First-principles data

SrCoOSe (space group Cmcm); DFT (PBEsol); net magnetization 0.7 μB/atom
HgGa2S4 (space group Ama2); DFT (PBEsol); formation enthalpy -0.5 eV atom⁻¹
cubic ordered Si0.5Sn0.5 (space group No. 225); CHGNet 0.3.0 (machine-learned potential); atomic volume 24 Å³ per atom
orthorhombic HfO8Si2W (space group No. 44); TASK (remark: doubtful); electron band mass 2.23 m_e
cubic Pd (space group No. 227); PET-OMat-S (machine-learned potential); Voigt–Reuss–Hill shear modulus 57.90 GPa; E_VRH 154.0 GPa; elastic constant C11 210.7 GPa; elastic constant C12 121.1 GPa; elastic constant C44 68.74 GPa; νH 0.330 [observed: Pd (Fm-3m): shear modulus 43 GPa (polycrystal), Young's modulus 115 GPa; Pd (fcc, Fm-3m): Poisson's ratio 0.39 (298 K, annealed)]
MoReS4, two-dimensional (2D) nanosheet, +3% in-plane biaxial strain; MACE-MPA-0 (machine-learned potential); E(ε) − E(0) 32.35 meV/atom; average in-plane stress (tensile positive) 5.354 N/m
tetragonal O6TeW (space group No. 99); r2SCAN meta-GGA (remark: doubtful: it includes the strain energy of another functional's geometry); formation enthalpy -1.6 eV atom⁻¹
Zr2Ni8AgGa (space group R3m), -2% biaxial strain in the (0001) plane; DFT (PBE); strain perpendicular to the (0001) plane 1.697 %
trigonal Bi2Mg2Yb (space group No. 164), (0001) plane strained biaxially by +2.4%, remaining dimensions unchanged; DFT (PBE) (remark: without LO-TO splitting); top zone-centre optical mode 209 cm^-1
K4TeO5 (space group P-1); DFT (PBE) (remark: doubtful); direction-averaged hole mass mh (harmonic mean) 4.722 m_e
MoSeTe (space group P-6m2); r²SCAN+D3(BJ); softest optical mode frequency at q = 0 (negative if unstable) 25.30 cm^-1
CuAl2-type CrSb2 (space group No. 140), ferromagnetic (001) sheets with alternating magnetization; revTPSS (remark: doubtful: it includes the strain energy of another functional's geometry); energy difference ΔE relative to the ferromagnetically initialised solution 217.8 meV per Cr atom
rhombohedral O3SrTi (space group No. 160), in the unit cell of BaTiO3; HSE06 hybrid DFT; theoretical Eg^dir 4.503 eV [observed: unstrained O3SrTi (cubic perovskite): smallest direct gap 3.75 eV (Γ-Γ)]
trigonal Bi2SbSe3 (space group No. 156), in the unit cell of Bi2SbTe3; PBE+rVV10L; theoretical bandgap 0.0 eV
tetragonal BaGeK2O4 (space group No. 82), at 3 GPa; WC; theoretical Eg^dir 3.283 eV
AuAg2Sn3 (space group Fmm2); DFT (PBEsol); calculated density 10.05 g/cc; mean nearest-neighbour distance 2.837 Å; lattice parameter a 5.544 Å; b-axis lattice constant 9.605 Å; cell parameter along the c axis 9.544 Å; Sn-site bond length averaged over the 15 nearest neighbours 3.310 Å
tetragonal BiCuSSb (space group No. 129), at 3 GPa; r2SCAN meta-GGA; near-Fermi-level density of states (DOS, window half-width ≈ 0.2 eV) 0.417 states/eV per atom
SnSe2 (space group I-42d); DFT (PBE); theoretical bandgap 1.3 eV [observed: SnSe2 (phase not stated): band gap 1.0 eV (single crystal, indirect)]
orthorhombic BiGaNi2 (space group No. 31), +1.5% strain applied along the [001] axis; DFT (PBE); near-Fermi-level density of states (DOS, window half-width ≈ 0.2 eV) 0.614 states/eV per atom; E(ε) − E(0) 0.878 meV/atom; uniaxial stress (tension positive) 0.946 GPa
IrCo3GeSi3 (space group R3), at 3 GPa; DFT (PBEsol); dilatation ΔV/V -1.224 %
NbMoS4 (space group P-6m2); PBE+D3(BJ); atomic volume 18 Å³ per atom
trigonal HfS4V (space group No. 164), +1% (0001) biaxial strain; PBE+D3(BJ); atomic volume 19 Å³ per atom
TiGe (space group F-43m); PET-OMAD-S (machine-learned potential); atomic volume 24 Å³ per atom
orthorhombic FeSSe (space group No. 31), -1.2% (100) biaxial strain; DFT (PBEsol) (remark: without LO-TO splitting); top zone-centre optical mode 431 cm^-1